DFT results

With HSE06 hybrid DFT, we obtain for a (001)-oriented surface of zinc(II) oxide [No. 62] (5.2 Å film) an E_vac − E_CBM of 3.1 eV. Measurements on ZnO (P63mc) find an electron affinity of 4.35 eV (approximate).